First-principles data

the transition state of the gas-phase abstraction Ru(CH2CHCH2)2(cod) + CH3 → Ru(cyclo[CH2CH2CHCHCH2CHCHCH])(CH2CHCH2)2 + CH4, doublet path; cod: 1,5-cyclooctadiene; ωB97X-D3(BJ); breaking carbon–hydrogen bond distance 1.28 Å; MBO of the breaking C–H bond 0.56; C-H distance (forming bond) 1.44 Å; C–H Mayer bond order (forming bond) 0.48
amorphous In-Ga-Zn oxide (In:Ga:Zn = 2:1:3), O atom (bonded to 3 In and 1 Zn; 3.86 Å from the defect) at interstitial H (charge -1; as H on metal; nearest metals Zn at 1.9 Å, In at 1.9 Å, Zn at 2.1 Å, Zn at 2.2 Å and In at 3.4 Å); LAK on r2SCAN geometries (remark: such values missed their lab check; a learned potential made the glass; usually not the lowest form at this charge; includes a lasting rearrangement of the glass); C_Q (e²qQ/h) of ¹⁷O 2.44 MHz
amorphous oxide with a metal composition of In:Ga:Zn = 5:1:6, O atom (bonded to 1 In and 2 Zn at 1.92 to 2.06 Å), defect-free, quenched sample 5; r2SCAN with semicore states (remark: such values missed their lab check; a learned potential made the glass); C_Q (e²qQ/h) of ¹⁷O 4.80 MHz
Ge-Si bond oxidation in an aqueous medium with H2O2 as the oxidizing agent (SiGe represented by a GeH2(SiH3)-SiH3 cluster), 4 further explicit waters, etchant at 1 mol/L, multistep oxidation; ωB97M-V/C-PCM//B3LYP-D4 (remark: this method missed its lab check; ωB97M-V's barriers for Ge and SiGe are far above those from measured etch rates); free energy of activation ΔG_act (25 °C, max. rise from reactants or any prior minimum) 130.9 kJ mol⁻¹; per-bond log10 TST rate (rate in s⁻¹) for 1 M etchant at T = 25 °C -10.1
titanium nitride [Fm-3m, #225], (111) cleavage; DFT (r2SCAN) (remark: this method missed its lab check; r2SCAN probably overstates the clean faces' magnetism; leaves out plastic flow and lattice trapping); mode I critical stress intensity factor from the Griffith criterion, minimized over crack-front directions 1.70 MPa m^0.5; Griffith fracture toughness K_Ic (max. over crack front orientations) 1.71 MPa m^0.5
planar-constrained hexagonal h-AlN with 12.5% of the cations replaced by Ga and 12.5% by La, stress-free, one quasi-random Al36Ga6La6N48 cell; DFT-LDA (remark: not checked against measurements); cell length a 3.390 Å; c-axis lattice parameter 4.417 Å
a (001) superlattice of perovskite BaTiO3 and CaTiO3, 1 and 1 cation planes in turn, stress-free, space group Pmm2; DFT (PBEsol) (remark: not checked against measurements; its symmetry isn't settled); softest optical mode frequency at Γ (40 atoms per cell, LO-TO splitting not included) 9 cm-1; Gamma-point frequency of the top optical branch (40-atom cell, nonanalytic term omitted) 823 cm-1
alpha-Al2O3 [R-3c], Hf on Al's site next to Zr on Al's site, charge +1, spin 1/2, about C3 symmetry, nucleus: O with 3 Al at 1.84 to 1.99 Å and 1 Zr at 2.02 Å, 2.02 Å from the atom with the most spin, mean of 3 alike; PBEsol on HSE06 geometries; isotropic ¹⁷O hyperfine constant A_iso -1.76 MHz; ¹⁷O anisotropic hfi parameter (A∥ − a)/2 -2.48 MHz; Voronoi spin population of the atom 0.022 electrons